{"formula": "AlSbF₆", "sg": "R-3", "xc": "r2SCAN", "volume [Å³ per atom]": 13.5}
{"formula": "cubic Laves phase NbBe₂", "observed": "superconducting temperature = 2.15 K (cubic)", "xc": "anisotropic Eliashberg theory in PBEsol", "superconducting temperature by anisotropic Eliashberg theory [K]": 0.1}
{"formula": "CsThAu₄", "sg": "P6/mmm", "xc": "PBEsol", "phonon-limited resistivity at 300 K along the best direction, with spin-orbit coupling [μΩ cm]": 15.25, "ratio of the highest to the lowest resistivity by direction, with spin-orbit coupling": 31.27, "phonon-limited resistivity at 77 K by Ziman's formula, with spin-orbit coupling [μΩ cm]": 5.13, "rise of the phonon-limited resistivity with temperature at 300 K, with spin-orbit coupling [% per K]": 0.34, "Drude lifetime of the electrons at 300 K, with spin-orbit coupling [fs]": 12.1, "plasma energy in PBEsol, with spin-orbit coupling [eV]": 4.24}
{"formula": "Hf2ZrPd", "sg": "P4/mmm", "xc": "r2SCAN", "net moment [μB per atom]": 0.00}
{"formula": "damaraite (Pb₃O₂(OH)Cl)", "xc": "G0W0 with spin-orbit coupling", "theoretical band gap [eV]": 3.42}
{"formula": "δ-NbH₂", "xc": "r2SCAN", "phonon-limited resistivity at 300 K along the best direction in r2SCAN [μΩ cm]": 13.47, "ratio of the highest to the lowest resistivity by direction in r2SCAN": 1, "phonon-limited resistivity at 77 K by Ziman's formula [μΩ cm]": 1.73, "rise of the phonon-limited resistivity with temperature at 300 K in r2SCAN [% per K]": 0.394, "Drude lifetime of the electrons at 300 K in r2SCAN [fs]": 9.9, "plasma energy in r2SCAN [eV]": 6.06}
{"formula": "Na₃AlF₆", "sg": "Fm-3m", "observed": "Na3AlF6 (P21/c): refractive index = 1.35 (at 5000 nm); Na3AlF6 (cryolite, monoclinic, P21/c): size of the birefringence = 0.001 (at 589 nm, maximum birefringence)", "xc": "HSE06, on the structure from r²SCAN+rVV10, of the electrons alone, at long wavelengths", "refractive index in HSE06": 1.338, "birefringence in HSE06": 0.000}
{"formula": "NaLi₄", "sg": "I4/m", "xc": "r2SCAN", "density [g/cm³]": 0.69, "cohesive energy [eV/atom]": 1.45, "states at Fermi level [per eV per atom]": 0.45}
{"formula": "TlSbS₂", "sg": "Cm", "xc": "HSE06", "net moment [μB per atom]": 0.00}
{"formula": "AgBiSCl₂", "sg": "Cmcm", "xc": "HSE06", "theoretical least direct gap [eV]": 2.03}
{"formula": "Th2RuZn", "sg": "Amm2", "xc": "r2SCAN", "net moment [μB per atom]": 0.00}
{"formula": "Na₂CuSbBr₆", "sg": "R3", "xc": "HSE06", "theoretical least direct gap [eV]": 3.36}
{"formula": "NaLiBe₂F₆", "sg": "I-42d", "xc": "r²SCAN+rVV10", "energy of formation [eV per atom]": -3.33}
{"formula": "Lu₃Pd₃Bi₂As", "sg": "P-62m", "xc": "r2SCAN", "volume [Å³ per atom]": 21.3}
{"formula": "CaZnSi", "sg": "F-43m", "xc": "HSE06", "static permittivity": 17.1}
{"formula": "ScNiGe", "sg": "Pnma", "xc": "r2SCAN", "density [g/cm³]": 6.34, "energy above competing phases [meV/atom]": -63, "cohesive energy [eV/atom]": 5.04, "states at Fermi level [per eV per atom]": 0.43}
{"formula": "Cs₄PbSF₄", "sg": "Cm", "xc": "r2SCAN", "energy of formation [eV per atom]": -2.37}
{"formula": "RbSCN", "sg": "Ima2", "xc": "r²SCAN+rVV10", "net moment [μB per atom]": 0.00}
{"formula": "KZr3C2O2", "sg": "P3m1", "case": "wavelength: 633, thickness: 10", "xc": "PBEsol", "least plasma energy over polarisations [eV]": 0.17, "width of the clear window above the lowest plasmon [eV]": 0.10, "reflectance at 633 nm [%]": 39, "plasmonic quality −ε1/ε2 at 633 nm": 0.00, "lightness L*": 57, "redness a*": 16}
{"formula": "CsAuO₂", "sg": "Cmcm", "xc": "HSE06", "remark": "without LO-TO splitting", "top optical phonon [cm⁻¹]": 626}
{"formula": "rock-salt LuBi", "sg": "Fm-3m", "xc": "PBEsol", "product of λ and the phonons' mean square energy [meV²]": 19, "logarithmic mean energy of the phonons that couple [meV]": 10.1}
{"formula": "KHfTiN₃", "sg": "I4mm", "xc": "r2SCAN", "volume [Å³ per atom]": 14.0}
{"formula": "Cs₄CaF₆", "sg": "R-3c", "xc": "r2SCAN", "remark": "without LO-TO splitting", "top optical phonon [cm⁻¹]": 329}
{"formula": "Yb2Ag7", "sg": "Cmcm", "xc": "r2SCAN", "net moment [μB per atom]": 0.00}